DFT-PBEsol run on SiWO5 (Pmma, no. 51) finished: ΔE_f = -2.10 eV atom⁻¹
DFT-PBEsol run on Na3SbS4 (I-43m, no. 217), shear strain of +4.5% between the [001] and [110] directions finished: minimum optical phonon frequency ω_min at the Γ point (imaginary modes negative) = 57.57 cm⁻¹, average high-frequency dielectric constant = 5.082, direction-averaged n(0) = 2.254
DFT-PBEsol run on LiAu (P63/mmc, no. 194) finished: electronic density of states near the Fermi level (within about 0.2 eV) = 0.249 states/eV per atom, Fermi velocity averaged over the Fermi surface = 8.203 10⁵ m/s
PW91 run on IrRu (P4/mmm) finished: electronic density of states near the Fermi level (within about 0.4 eV) = 0.966 states/eV per atom
DFT (LDA) run on ZnAl (Cmmm) finished: electronic density of states near the Fermi level (within about 0.2 eV) = 0.355 states/eV per atom, Fermi velocity averaged over the Fermi surface = 13.49 10⁵ m/s
PET-MAD-S 1.6 (machine-learned potential) run on Sn2Ge3Si3 (Cm, no. 8) (remark: without LO-TO splitting) finished: top zone-centre optical mode = 446 cm⁻¹
revPBE run on WMoN2 (P3m1) finished: electronic density of states near the Fermi level (within about 0.2 eV) = 0.685 states/eV per atom, Voigt–Reuss–Hill shear modulus = 66.88 GPa, Hill Young's modulus E_H = 185.6 GPa, C11 = 328.6 GPa, C12 = 194.7 GPa, C13 = 235.6 GPa
DFT-PBE run on In3Al2GaP3As3 (Cm), -3% uniaxial strain along [001], other dimensions held finished: calculated band gap = 0.91 eV